Calculated properties

Crystal & Theory & Remark & Harmonic (Allen-Feldman) thermal conductivity at 600 K [W/m·K] \\
\hline
amorphous In64Si20Zn16 oxide & r2SCAN+rVV10 & a learned potential made the glass; this method failed its lab check; its conductivities tend to be low & 0.771 \\
Si$_{23.6}$La$_{11.6}$O$_{64.7}$ glass & r2SCAN+rVV10 & a learned potential made the glass; this method failed its lab check; its conductivities tend to be low & 0.762 \\